{"compound": "Au7Ag5", "space_group": "C2/m, no. 12", "method": "r2SCAN+rVV10+SOC", "remark": "doubtful", "density of states within about 0.4 eV of the Fermi energy [states/eV per atom]": 0.247}
{"compound": "LaRuIrP2", "space_group": "P4/nmm", "system": "neutral La interstitial, 30-atom cell", "method": "DFT (r2SCAN)", "density of states within about 0.4 eV of the Fermi energy [states/eV per atom]": 0.353}
{"compound": "Pd5SnGe", "space_group": "P4/mmm, no. 123", "system": "point defect Cd_Sn, 1 in 4", "method": "r2SCAN+SOC", "density of states within about 0.4 eV of the Fermi energy [states/eV per atom]": 0.240}
{"compound": "Mn2Al", "space_group": "Fmmm, no. 69", "method": "SOGGA", "density of states within about 0.4 eV of the Fermi energy [states/eV per atom]": 0.797}